Computed values

compound & space group & system & method & remark & result \\
\hline
AlZn$_2$SbO$_6$ & #146 & in the unit cell of ScZn$_2$SbO$_6$ & MACE-MPA-0 (machine-learned potential) & - & shear modulus (Hill average) 55.24 GPa; Young's modulus (Hill average) 143.2 GPa; elastic constant C11 235.8 GPa; elastic constant C12 95.79 GPa; elastic constant C13 46.25 GPa; elastic constant C33 215.1 GPa \\
TaTi$_5$Fe$_2$ & #115 & - & EAM (force field) & doubtful: the cell is unstable against strain in DFT & shear modulus (Hill average) 43.60 GPa; Young's modulus (Hill average) 118.1 GPa; elastic constant C11 274.5 GPa; elastic constant C12 63.13 GPa; elastic constant C13 64.42 GPa; elastic constant C33 283.8 GPa \\
HfPtGe & #62 & - & PET-MAD-S 1.6 (machine-learned potential) & - & shear modulus (Hill average) 62.99 GPa; Young's modulus (Hill average) 167.8 GPa; Poisson's ratio (Hill average) 0.332; longitudinal speed of sound in a polycrystal 4.126 km/s; transverse speed of sound in a polycrystal 2.069 km/s; elastic Debye temperature 269.9 K \\
Ir$_4$Ni$_3$Ga & #139 & - & MACE-MPA-0 (machine-learned potential) & - & shear modulus (Hill average) 99.30 GPa; Young's modulus (Hill average) 265.0 GPa; elastic constant C11 390.5 GPa; elastic constant C12 206.7 GPa; elastic constant C13 226.8 GPa; elastic constant C33 309.1 GPa \\
Ba$_2$CaRuS$_6$ & #87 & - & MACE-MPA-0 (machine-learned potential) & - & shear modulus (Hill average) 20.91 GPa; Young's modulus (Hill average) 55.91 GPa; elastic constant C11 99.73 GPa; elastic constant C12 57.89 GPa; elastic constant C13 28.45 GPa; elastic constant C33 91.20 GPa \\
Pb$_4$SnS$_3$Se$_2$ & #139 & - & PBEsol & - & shear modulus (Hill average) 30.55 GPa; Young's modulus (Hill average) 77.76 GPa; elastic constant C11 96.25 GPa; elastic constant C12 61.34 GPa; elastic constant C13 13.46 GPa; elastic constant C33 143.6 GPa \\
La$_3$AuGa$_5$ & #189 & - & PET-OMat-S (machine-learned potential) & - & shear modulus (Hill average) 26.49 GPa; Young's modulus (Hill average) 69.24 GPa; elastic constant C11 79.23 GPa; elastic constant C12 45.30 GPa; elastic constant C13 48.36 GPa; elastic constant C33 99.49 GPa \\
Pd2AuAgSn4 & P-3m1 & - & MACE-MPA-0 (machine-learned potential) & - & shear modulus (Hill average) 18.47 GPa; Young's modulus (Hill average) 51.09 GPa; elastic constant C11 90.20 GPa; elastic constant C12 71.74 GPa; elastic constant C13 49.78 GPa; elastic constant C33 136.2 GPa \\